Simulation summary

r2SCAN+rVV10 run on tetragonal HfO2(100)/Gd2Sn2O7(110), fit 2 finished: work of separation = 1.91 J/m², shortest distance across = 1.96 Å, interface dipole = 0.190 eV
r²SCAN run on Zn gate on ZrO2 (remark: a learned potential made the glass; this method failed a lab check: effective work function on HfO₂) finished: effective work function = 4.01 eV
HSE06+SOC run on AlN–Al0.9375In0.0625N heterointerface grown on AlN(10−10) (remark: this method failed a lab check: barrier for holes) finished: hole barrier from the first layer into the second = -0.147 eV
r2SCAN+rVV10 run on Nb(110)/Y2GeO5(20-1) (remark: this method failed a lab check: work of separation) finished: work of separation = 1.92 J/m²
HSE run on Te2O5 (space group P21) finished: complexity factor of the holes in HSE06 = 1.7, hole mass in HSE06, in the lightest direction = 1.99 mₑ, hole mass in HSE06, in the heaviest direction = 8.25 mₑ, least vertical distance from the holes' band to the next, near its edge, in HSE06 = 0.47 eV, assured complexity factor of the holes in HSE06 = 1.7, assured density-of-states mass of the holes in HSE06 = 4.76 mₑ
r2SCAN+rVV10 run on Ag(110)/KNO3(11-20), fit 2 (remark: this method failed a lab check: work of separation) finished: work of separation = 0.339 J/m²
r2SCAN+rVV10 run on GaSb(110)/tetragonal HfO2(100) finished: work of separation = 0.843 J/m², shortest distance across = 1.83 Å, interface dipole = 1.41 eV
r2SCAN+rVV10 run on CoPt(100)/tetragonal ZrO2(100) (remark: this method failed a lab check: work of separation) finished: work of separation = 2.18 J/m²
r2SCAN+rVV10 run on Pnma Ca3AsN(100) on Cmcm TlI(001) finished: work of separation = 0.918 J/m², shortest distance across = 2.39 Å, interface dipole = -1.25 eV
r2SCAN+rVV10 run on MoSe2(0001)/AlInAs2(112) [zincblende (110)] finished: work of separation = 0.262 J/m², shortest distance across = 3.47 Å, interface dipole = 0.0239 eV
r2SCAN+rVV10 run on Fm-3m ZrN(100) on I-4 ZnAl2Te4(100) (remark: this method failed a lab check: work of separation) finished: work of separation = 0.761 J/m²
r2SCAN+rVV10 with HSE06 band edges run on TaS2(0001) contact to VFeSb(110) (remark: this method failed a lab check: a barrier's change between two metals on one substrate) finished: electron barrier = 0.698 eV, hole barrier = 0.746 eV